First-principles data

| Compound | Space group | Case | Theory | Remark | Result |
|---|---|---|---|---|---|
| Nb3N2 | R-3c | neutral H interstitial, 40-atom cell, Nb-rich | optB88-vdW | doubtful: it includes the strain energy of another functional's geometry | E_form 0.12 eV |
| tetragonal Al₂GaFe₃ | P4/mmm | Co atom occupying a Fe lattice site (14-fold site), substituted fraction x = 1/12 | GGA-PBEsol | - | electronic DOS in a window of about ±0.4 eV centered on the Fermi energy 1.071 states/eV per atom; M_tot per cell 7.226 Bohr magnetons; maximum spin magnetic moment on a single atom 0.920 Bohr magnetons |
| tetragonal Rb₂Cs₂OBr₂ | I4/mmm | neutral interstitial Cu atom, periodic cell with 35 atoms | r²SCAN | - | largest displacement of a host atom 1.116 angstrom |
| ThSe | - | (110) thin film, ca. 10 Å thick | r²SCAN | - | work function 2.33 eV |
| tetragonal Ni₂PtFe₃ | P4/mmm | - | r²SCAN | - | net magnetic moment μ 1.78 μ_B/atom |
| trigonal In₃La₉O₂ | P-3m1 | - | GGA-PBEsol | - | electronic DOS in a window of about ±0.4 eV centered on the Fermi energy 0.997 states/eV per atom |
| tetragonal Fe₄S₂TeSe | P4mm | - | r²SCAN-L | doubtful: it includes the strain energy of another functional's geometry | formation energy referenced to the P4mm phases of Fe₂SSe and Fe₂STe -0.571 meV atom⁻¹ |
| LaYAgCu | F-43m | Gd substituting for Y, 1 in 8 | GGA-PBEsol | - | a 7.207 angstrom; doped-site bond distance d_avg, averaged over the 8 nearest neighbours 3.150 angstrom; change in average atomic volume 0.128 % |
| monoclinic Ge₈Si₅C₃ | Cm | As atom occupying a Si lattice site (site 1 of 5), substituted fraction x = 1/15 | r²SCAN | - | energy of substitution 0.55 eV |
| CoScGe | - | (10-10) thin film, film thickness ~11 Å, plane indexed on the ordered lattice, Ti replacing the outermost Sc atoms | r²SCAN | - | net magnetic moment μ 0.36 μ_B/atom |
| monoclinic Ag₆YMg | C2/m | - | optB88-vdW | - | electronic DOS in a window of about ±0.4 eV centered on the Fermi energy 0.392 states/eV per atom |
| MnFe2Al | I4/mmm | In substituting for Mn, 1 in 8 | GGA-PBEsol | doubtful: the moment doesn't fit the electron count, so bands are partly filled on this k-mesh | M_tot per cell 0.577 Bohr magnetons; maximum spin magnetic moment on a single atom 2.209 Bohr magnetons |
| tetragonal CuPdHf₄ | P4/mmm | - | LDA | - | electronic DOS in a window of about ±0.4 eV centered on the Fermi energy 0.648 states/eV per atom |
| trigonal Ni₂PtCo₃ | P3m1 | - | EAM (force field) | - | incompressibility 177 GPa |
| monoclinic fergusonite NbLuO₄ | - | Fe atom occupying a Nb lattice site, substituted fraction x = 1/4 | GGA-PBEsol | doubtful | energy of substitution 6.82 eV |
| hexagonal BiSeBr | P6₃mc | - | HSE06+D3 | - | volume 32.4 Å³/atom |
| orthorhombic CuAgSbS₄ | Imma | neutral Cu antisite on the Sb site, periodic cell with 28 atoms | GGA-PBEsol | - | electronic DOS in a window of about ±0.4 eV centered on the Fermi energy 0.526 states/eV per atom |
| Z phase (CrNbN) | - | (110) facet, thickness t = 8.5 Å | optB88-vdW | - | work function 3.70 eV |
| hexagonal Ga₃RuZr₂ (10-10) surface | P6₃/mmc | thickness t = 9.0 Å | HSE | - | work function 3.67 eV |
| trigonal Al₃FeTi₃Si₂ | P31m | neutral Si vacancy, periodic cell with 27 atoms | GGA-PBEsol | - | electronic DOS in a window of about ±0.4 eV centered on the Fermi energy 0.803 states/eV per atom |
| rhombohedral Pd₄Sc₂LaMg (11-20) surface | R-3m | thickness t = 4.6 Å | r²SCAN+D3(BJ)-ATM | - | work function 3.11 eV |
| Nb3Mn8Ir | P3m1 | - | optB86b-vdW | - | electronic DOS in a window of about ±0.4 eV centered on the Fermi energy 1.275 states/eV per atom |
| NiCu6Al | P4/mmm | Ag substituting for Cu (next to 2 Al, 8 Cu and 2 Ni), 1 in 24 | r²SCAN | - | electronic DOS in a window of about ±0.4 eV centered on the Fermi energy 0.367 states/eV per atom |
| MoN | P63/mmc | Rh substituting for Mo (site 1 of 2), 1 in 16 | optB86b-vdW | - | electronic DOS in a window of about ±0.4 eV centered on the Fermi energy 0.434 states/eV per atom |
| NbSe2 | P-6m2 | Pb substituting for Nb (site 3 of 3), 1 in 12 | SOGGA | doubtful: it includes the strain energy of another functional's geometry | energy of substitution 4.00 eV |
| trigonal PtRh₂Mg₆ | P-3m1 | Ir atom occupying a Pt lattice site, substituted fraction x = 1/4 | GGA-PBEsol | - | electronic DOS in a window of about ±0.4 eV centered on the Fermi energy 0.316 states/eV per atom |
| tetragonal Rh₂Mg₂Sr (100) surface | P4/mbm | thickness t = 3.9 Å | HISS | - | electronic DOS in a window of about ±0.2 eV centered on the Fermi energy 0.268 states/eV per atom |
| cubic CrSbSe (001) surface | P2₁3 | thickness t = 12.6 Å | PBEsol+DMFT | - | largest long-lived d-shell local moment in the paramagnetic state 3.921 Bohr magnetons; maximum equal-time d-shell moment 4.061 Bohr magnetons |
| Ti2Sn | P63/mmc | Ta substituting for Ti (11-fold site), 1 in 24 | r²SCAN | - | electronic DOS in a window of about ±0.4 eV centered on the Fermi energy 0.841 states/eV per atom |
| monoclinic LiNaCs₂Ge₂F₁₂ | C2 | - | PET-MAD-S 1.6+D3(BJ) (machine-learned potential) | - | Voigt–Reuss–Hill shear modulus 11.27 GPa; Young's modulus E in the Hill approximation 29.85 GPa; highest Γ-point phonon frequency of the simulation cell 608.6 1/cm; formation energy referenced to the P312 phases of CsLiGeF₆ and CsNaGeF₆ 2.456 meV atom⁻¹; ν (Hill average) 0.325; speed of sound (longitudinal, polycrystalline) 3.501 km s⁻¹ |
| orthorhombic CuCa₂O₃ (100) surface | Immm | thickness t = 6.5 Å | LDA | - | work function 2.76 eV |
| ScRhPtSn | I-4m2 | - | PET-MAD-S 1.6 (machine-learned potential) | - | Voigt–Reuss–Hill shear modulus 45.54 GPa; Young's modulus E in the Hill approximation 123.6 GPa; elastic stiffness constant C11 194.7 GPa; elastic stiffness constant C12 95.85 GPa; elastic stiffness constant C13 136.9 GPa; elastic stiffness constant C33 179.9 GPa |